{"formula": "Cu2 Se3 Si1 Te1 Zn1", "sg": "Cm, monoclinic", "xc": "HSE06", "remark": "with a line 91% as strong at 408 cm⁻¹", "ν (strongest IR line, HSE06) [1/cm]": 377}
{"formula": "Y2Mn5Co12", "sg": "R-3m", "xc": "r2SCAN", "calculated density [g/cc]": 7.52, "formation energy with respect to competing phases [meV per atom]": 112, "E_coh per atom [eV per atom]": 4.30, "electronic DOS g(E_F) [per eV per atom]": 0.41}
{"formula": "Bi1 O1 Sc2", "sg": "P4/nmm, tetragonal", "xc": "Eliashberg theory (on r2SCAN's linear response, with PBEsol's spin-orbit correction)", "λ_ep⟨(ħω)²⟩ in r²SCAN, including any correction for spin–orbit coupling [meV²]": 273, "Allen–Dynes logarithmic average frequency [meV]": 17.8}
{"formula": "Co1 La4 Ni1", "sg": "P21/m, monoclinic", "xc": "r2SCAN", "G [GPa]": 13, "Young's modulus [GPa]": 34}
{"formula": "Al4 La1 Y1", "sg": "F-43m, cubic", "case": "(311) facet", "xc": "r2SCAN", "E_surf [J/m2]": 1.22}
{"formula": "Be1 Cu2 Sn1 Te4", "sg": "I-4, tetragonal", "xc": "r2SCAN", "electronic part of the relative permittivity at the r²SCAN level": 13.18}
{"formula": "O6 Ta2 V1", "sg": "P42/mnm, tetragonal", "xc": "r2SCAN with the gap of HSE06, with independent particles", "thin-film extinction coefficient (k) at λ = 248 nm": 0.10, "film refractive index at 248 nm": 2.47}
{"formula": "Ge1 Rh1 Tm1", "sg": "Pnma, orthorhombic", "xc": "r2SCAN", "G [GPa]": 63, "Young's modulus [GPa]": 164}
{"formula": "VSiO3", "sg": "C2/c", "xc": "Boltzmann equation in r2SCAN+U", "remark": "without scattering by spins", "κ_lat anisotropy ratio (max/min) at 300 K from BTE calculations using r2SCAN with a Hubbard U correction": 1.55, "κ_lat along the lowest-conductivity axis (T = 300 K, BTE, r²SCAN+U) [W m-1 K-1]": 16.81, "mean phonon thermal conductivity κ_ph at 300 K calculated using r2SCAN with a Hubbard U correction [W m-1 K-1]": 20.0}
{"formula": "Au2 O4 Sr1", "sg": "I41/a, tetragonal", "xc": "r2SCAN", "incompressibility [GPa]": 109}
{"formula": "Al1 P1 S2 Se2", "sg": "P222, orthorhombic", "xc": "the Bethe-Salpeter equation for an X-ray absorption spectrum (on r2SCAN's bands)", "S K-edge XANES first-peak cross section (BSE) [Mb]": 0.29}
{"formula": "Ag2CdGeTe2Se2", "sg": "C2", "xc": "r2SCAN+rVV10 with the gap of HSE06, with independent particles", "thin-film extinction coefficient (k) at λ = 633 nm": 0.79, "film refractive index at 633 nm": 3.18}
{"formula": "InSiSe3", "sg": "R-3", "xc": "HSE06", "computed electronic band gap [eV]": 1.67}
{"formula": "CaCoSi2", "sg": "Cmcm", "xc": "r2SCAN", "magnetic moment per atom [Bohr magnetons per atom]": 0.00}
{"formula": "Ag3 La2 Zn1", "sg": "Cm, monoclinic", "xc": "phonons alone in r2SCAN, at 300 K", "electron MFP at 300 K from r²SCAN [nm]": 3.4}
{"formula": "Bi1 I1 O2 Pb1", "sg": "I4mm, tetragonal", "xc": "r2SCAN", "enthalpy of formation [eV per atom]": -1.21}